DFT results

Crystal  Space group  Method  Result
NiGaSb  R-3m  r2SCAN meta-GGA  mass density 7.75 g/cm^3; energy relative to competing phases 117 meV per atom; atomisation energy per atom 3.54 eV per atom; electronic DOS g(E_F) 0.39 per eV per atom
Cs2Rb6K6Si4Te3F24  R-3m, rhombohedral  r2SCAN meta-GGA  mass density 3.14 g/cm^3; energy relative to competing phases 7 meV per atom; atomisation energy per atom 4.26 eV per atom
Ti5TaAlSnO  Pmn21, orthorhombic  DFT (PBEsol)  mass density 6.99 g/cm^3; energy relative to competing phases 53 meV per atom; electronic DOS g(E_F) 0.92 per eV per atom
Be4TeSe3  P3m1, trigonal  r2SCAN+rVV10  mass density 4.52 g/cm^3; energy relative to competing phases 42 meV per atom; atomisation energy per atom 4.05 eV per atom
Cs5As3O10  C2/c  r2SCAN+rVV10  mass density 4.67 g/cm^3; energy relative to competing phases 11 meV per atom; atomisation energy per atom 4.14 eV per atom
MgNbIrZn  F-43m  r2SCAN meta-GGA  mass density 9.97 g/cm^3; atomisation energy per atom 4.58 eV per atom
YZr2N3  P4/nmm, tetragonal  r2SCAN meta-GGA  mass density 6.76 g/cm^3; energy relative to competing phases 46 meV per atom; atomisation energy per atom 6.90 eV per atom; electronic DOS g(E_F) 0.28 per eV per atom
Ta3MoC4  Pm-3m, cubic  r2SCAN meta-GGA  mass density 13.04 g/cm^3; energy relative to competing phases 85 meV per atom; atomisation energy per atom 7.96 eV per atom; electronic DOS g(E_F) 0.40 per eV per atom
Hf3Re2In  P4/mmm  r2SCAN meta-GGA  mass density 15.00 g/cm^3; energy relative to competing phases -25 meV per atom; atomisation energy per atom 6.50 eV per atom; electronic DOS g(E_F) 0.43 per eV per atom
Mg2(O2)Cl2  P-3m1, trigonal  r2SCAN+rVV10  mass density 2.72 g/cm^3; energy relative to competing phases 172 meV per atom; atomisation energy per atom 3.94 eV per atom
KVO3·H2O  Pnma, orthorhombic  r2SCAN meta-GGA  mass density 2.59 g/cm^3; energy relative to competing phases 13 meV per atom; atomisation energy per atom 4.66 eV per atom
Sr4Ru3O12  R-3  r2SCAN meta-GGA  mass density 5.93 g/cm^3; energy relative to competing phases -2 meV per atom; atomisation energy per atom 5.23 eV per atom; electronic DOS g(E_F) 0.37 per eV per atom
RbNaAl2Si2  Pmma, orthorhombic  r2SCAN meta-GGA  mass density 2.40 g/cm^3; energy relative to competing phases 16 meV per atom; atomisation energy per atom 3.17 eV per atom; electronic DOS g(E_F) 0.15 per eV per atom
LaNi2Si2  I4/mmm  r2SCAN meta-GGA  mass density 6.37 g/cm^3; energy relative to competing phases -9 meV per atom; atomisation energy per atom 5.29 eV per atom; electronic DOS g(E_F) 0.71 per eV per atom
RbCa23Zr3TaO32  Cm, monoclinic  r2SCAN0  mass density 3.78 g/cm^3; energy relative to competing phases 32 meV per atom
PtZn  I41/amd, tetragonal  r2SCAN meta-GGA  mass density 14.98 g/cm^3; atomisation energy per atom 4.03 eV per atom; electronic DOS g(E_F) 0.341 per eV per atom
RbScTe2  R-3m, rhombohedral  r2SCAN+rVV10  mass density 4.75 g/cm^3; energy relative to competing phases 9 meV per atom; atomisation energy per atom 3.98 eV per atom
Cu6Al19S32  P-42m, tetragonal  r2SCAN meta-GGA  mass density 2.79 g/cm^3; energy relative to competing phases 21 meV per atom; atomisation energy per atom 4.37 eV per atom; electronic DOS g(E_F) 0.26 per eV per atom
Ni3Pd2  R-3m  r2SCAN meta-GGA  mass density 10.22 g/cm^3; energy relative to competing phases 77 meV per atom; atomisation energy per atom 4.37 eV per atom; electronic DOS g(E_F) 0.77 per eV per atom
silver antimonate  Pn-3, cubic  r2SCAN meta-GGA  mass density 6.63 g/cm^3; energy relative to competing phases 47 meV per atom; atomisation energy per atom 3.89 eV per atom
Lu16Zr15HO52(BO3)  Pm, monoclinic  r2SCAN meta-GGA  mass density 6.17 g/cm^3; atomisation energy per atom 7.21 eV per atom
CoCuAl2  Cmme, orthorhombic  r2SCAN meta-GGA  mass density 6.03 g/cm^3; energy relative to competing phases 49 meV per atom; atomisation energy per atom 4.30 eV per atom; electronic DOS g(E_F) 0.10 per eV per atom
Sr2MnTiO6  P4/mmm, tetragonal  r2SCAN meta-GGA  mass density 5.45 g/cm^3; energy relative to competing phases 10 meV per atom; atomisation energy per atom 5.89 eV per atom
Ni4GaGe  Pmn21, orthorhombic  r2SCAN meta-GGA  mass density 9.13 g/cm^3; energy relative to competing phases -3 meV per atom; atomisation energy per atom 4.53 eV per atom; electronic DOS g(E_F) 0.35 per eV per atom